Simulation summary

Q: What does HSE06 on r2SCAN geometries give for an In atom (bonded to 5 O; 3.57 Å from the defect) at an O vacancy holding one H (charge -1; as H on metal; the missing O was bonded to 2 In and 1 Zn; nearest metals In at 2.0 Å, In at 2.1 Å, Zn at 2.7 Å, Zn at 3.5 Å and In at 3.6 Å) in low-density amorphous structure of InGaZnO4 at 5.53 grams per cubic centimetre (remark: such values missed their lab check, which had only other elements; a learned potential made the glass; it may ionize in a larger cell; metals trap two of the electrons, and in HSE06 such forms are almost never as stable as charge +1; the sign means little, as η is near 1)?
A: The ¹¹⁵In NMR quadrupolar coupling parameter C_Q is 400 MHz.